First-principles data

Crystal & Case & Theory & Remark & Result \\
\hline
bare Ru(0001) & reaction HfCp2Cl2 → C10H9Cl2Hf* + H* (by C-H scission; HfCp2Cl2 = dichlorobis(cyclopentadienyl)hafnium) at a full inhibitor layer of acetic acid (bound by AcOH → C2H3O2* + ½ H2; 7.6 per nm²), less one molecule per cell,, 1.57 nm² cell, gas at 10 Pa & transition-state theory on r²SCAN+rVV10 & not checked against measurements; with estimated vibrations & log10 A (s⁻¹), reaction from the adsorbed state, 250 °C 12.2; log10 of the surface reaction rate constant relative to the adsorbed state, k in s⁻¹, T = 250 °C -9.5 \\
a-SiO$_2$ slab with 4.1 surface OH per nm² & reaction [C2H3O2]* + Ru(C6H6)(chd) → [C2H3O2]Ru(C6H6)* + chd (Ru(C6H6)(chd) = (benzene)(1,3-cyclohexadiene)ruthenium) at a full inhibitor layer of acetic acid (bound by AcOH + OH* → C2H3O2* + H2O; 3.4 per nm²), 1.45 nm² cell, gas at 10 Pa & transition-state theory on r²SCAN+rVV10 & not checked against measurements; from a constrained structure, not a true saddle; one patch of a glass that a learned potential made; the products lie above the transition state; the slab has a lower form; with estimated vibrations & log10 A (s⁻¹), reaction from the adsorbed state, 250 °C 12.5; log10 of the surface reaction rate constant relative to the adsorbed state, k in s⁻¹, T = 250 °C -16.7 \\
bare C54-TiSi2(001) & reaction MoO2Br2 → MoOBr2* + O*, 1.57 nm² cell, gas at 10 Pa & transition-state theory on r²SCAN+rVV10 & this method missed its lab check on sticking probabilities; a higher saddle may lie on the way; includes a rearrangement of the surface; other bonds change too; the slab has a lower form; with estimated vibrations & log10 A (s⁻¹), reaction from the adsorbed state, 250 °C 13.0; log10 of the surface reaction rate constant relative to the adsorbed state, k in s⁻¹, T = 250 °C 10.7 \\
a-HfO$_2$ slab with 6.7 surface OH per nm² & reaction [C4H9S]* + HfI4 → I* + [C4H9S]HfI3 at a full inhibitor layer of butanethiol (bound by BuSH + OH* → C4H9S* + H2O; 3.3 per nm²), less one molecule per cell,, 1.19 nm² cell, gas at 10 Pa & transition-state theory on r²SCAN+rVV10 & not checked against measurements; from a constrained structure, not a true saddle; one patch of a glass that a learned potential made; with estimated vibrations & log10 A (s⁻¹), reaction from the adsorbed state, 250 °C 13.1; log10 of the surface reaction rate constant relative to the adsorbed state, k in s⁻¹, T = 250 °C 11.4 \\
TiN(100) (clean surface) & reaction MoOCl4 → MoOCl3* + Cl* at a full inhibitor layer of butylphosphonic acid (bound by BuPO3H2 → PC4H10O3* + ½ H2; 5.6 per nm²), less one molecule per cell,, 1.78 nm² cell, gas at 10 Pa & transition-state theory on r²SCAN+rVV10 & not checked against measurements; each molecule is taken to wait as the bound ion; from a constrained structure, not a true saddle; its electronic state is in doubt; the adsorbed precursor is ionized, so this holds only at about one per cell; with estimated vibrations & log10 A (s⁻¹), reaction from the adsorbed state, 400 °C 10.9; log10 of the surface reaction rate constant relative to the adsorbed state, k in s⁻¹, T = 400 °C 6.7 \\
W(110) (clean surface) & reaction Hf(MeCp)2Me(OMe) → Hf(MeCp)2(OMe)* + Me* (Hf(MeCp)2Me(OMe) = methoxo(methyl)bis(methylcyclopentadienyl)hafnium) at a full inhibitor layer of bis(dimethylamino)dimethylsilane (bound by SiMe2(NMe2)2 → SiC4H12N* + C2H6N*; 1.3 per nm²), 1.48 nm² cell, gas at 10 Pa & transition-state theory on r²SCAN+rVV10 & not checked against measurements; an unconfirmed saddle; the inhibitors move aside, over an unknown barrier; with estimated vibrations & log10 A (s⁻¹), reaction from the adsorbed state, 250 °C 9.7; log10 of the surface reaction rate constant relative to the adsorbed state, k in s⁻¹, T = 250 °C -9.0 \\
a-Si$_3$N$_4$ surface bearing 4.3 NH$_2$ groups and 4.3 NH groups per nm² & reaction N-H* + Mo(NtBu)2(NMe2)2 → N-Mo(NtBu)2(NMe2)* + HNMe2 (Mo(NtBu)2(NMe2)2 = bis(tert-butylimido)bis(dimethylamido)molybdenum) at a full inhibitor layer of acetylacetone (enol) (bound by Hacac + NH2* → C5H7O2* + NH3; 3.4 per nm²), 1.16 nm² cell, gas at 10 Pa & transition-state theory on r²SCAN+rVV10 & not checked against measurements; crowded by its periodic images; from a constrained structure, not a true saddle; its edge-sharing tetrahedra may be unusually reactive; one patch of a glass that a learned potential made; the slab has a lower form; with estimated vibrations & log10 A (s⁻¹), reaction from the adsorbed state, 250 °C 10.7; log10 of the surface reaction rate constant relative to the adsorbed state, k in s⁻¹, T = 250 °C -59.0 \\
Mo(110), with half a layer of O in threefold hollows (2×1) & reaction aniline → C6H6N* + H* (by C-H scission, with the H going to the surface's O), 1.12 nm² cell, gas at 10 Pa & transition-state theory on r²SCAN+rVV10 & this method missed its lab check on sticking probabilities; with estimated vibrations & log10 A (s⁻¹), reaction from the adsorbed state, 250 °C 12.7; log10 of the surface reaction rate constant relative to the adsorbed state, k in s⁻¹, T = 250 °C 3.3 \\